Crystal  Case  Functional  Remark  Impurity segregation energy at the most favourable site with respect to a substitutional lattice site in bulk WSi$_{2}$ (negative = exothermic) [eV]
Al replacing W at the coincidence heterointerface of the tetragonal polymorph of WSi$_{2}$, (110) face, and the Ti-terminated (111) face of TiN  one impurity atom per 0.71 nm², near-coincidence match of 4:9 surface cells, in-plane rotation 0.2°, misfit accommodated by straining TiN 1.2% and 0.4%  PBEsol  not checked against measurements; an idealized interface, with no sites tried inside the TiN  -2.15